First-principles data

Compound	Symmetry	Case	Theory	Maximum host-atom displacement Δr$_{max}$ [Å]
ordered In$_{0.5}$Sc$_{0.5}$N	P3m1, no. 156	neutral In$_{i}$, (0001)-oriented, in-plane biaxial strain of -1%, supercell size 36 atoms	PBEsol	1.080
AlInO$_{3}$	R3c, no. 161	neutral F$_{i}$, 40-atom simulation cell	PBE	0.274
ordered Hf$_{0.75}$Zr$_{0.25}$O$_{2}$	Amm2, no. 38	neutral V$_{O}$ (site 2 of 6), 24-atom simulation cell	PBEsol	0.073
wurtzite MgO	P6$_{3}$mc, no. 186	neutral H$_{i}$, 36-atom simulation cell	PBEsol	0.781
Rh$_{2}$As	Fm-3m, no. 225	neutral Rh$_{i}$, 24-atom simulation cell	r2SCAN	0.059
BaB$_{2}$S$_{4}$	Cc, no. 9	neutral B$_{i}$, 28-atom simulation cell	PBEsol	0.658
WCrSi4	C2/m	neutral O interstitial, 36-atom cell	PBEsol	0.327
Ga2NAs	P-4m2	neutral N interstitial, 32-atom cell	PBEsol	0.638
stannite-type SnCdCu$_{2}$S$_{4}$	-	neutral H$_{i}$, 32-atom simulation cell	r2SCAN	0.652
CGeSi$_{14}$	P-4m2, no. 115	neutral Li$_{i}$, 32-atom simulation cell	PBEsol	0.126
RuPdSi4	R-3m	neutral H interstitial, 24-atom cell	PBE	0.563
TaHfCN	R3m, no. 160	neutral H$_{i}$, 28-atom simulation cell	LDA	0.136
CrNb$_{2}$B$_{2}$	P4/mbm, no. 127	neutral N$_{i}$, 30-atom simulation cell	PBE	0.213
rock-salt TaC	-	neutral O$_{i}$, 32-atom simulation cell	PBEsol	0.325
CuPt-ordered In$_{0.5}$Ga$_{0.5}$P	-	neutral Li$_{i}$, 28-atom simulation cell	PBE	0.075
ordered Ge$_{0.125}$Si$_{0.875}$	P-43m, no. 215	neutral Si$_{i}$, 32-atom simulation cell	PBEsol	0.110
CrSiTe$_{3}$	R-3, no. 148	neutral Cr$_{i}$, 30-atom simulation cell	rev-vdW-DF2	0.085
monoclinic ZrO$_{2}$	-	neutral Li$_{i}$, 24-atom simulation cell	PBE	0.208
InGa2AlO6	R3	neutral Li interstitial, 40-atom cell	PBEsol	0.287
ordered Hf$_{0.5}$Ti$_{0.5}$O$_{2}$	P-42$_{1}$m, no. 113	neutral Li$_{i}$, 24-atom simulation cell	PBE	0.129
Ge$_{2}$SiN$_{4}$	I-42d, no. 122	neutral Li$_{i}$, 28-atom simulation cell	PBEsol	0.225
ReMo$_{3}$S$_{4}$Te$_{4}$	Pm, no. 6	neutral S$_{i}$, 24-atom simulation cell	PBE+D3(BJ)	0.348
ordered Ga$_{0.5}$Al$_{0.5}$N	R-3m, no. 166	neutral N$_{i}$, 32-atom simulation cell	PBEsol	0.631
Ge$_{4}$SSe$_{2}$Te	R3m, no. 160	neutral Te$_{i}$, 32-atom simulation cell	PBE	2.856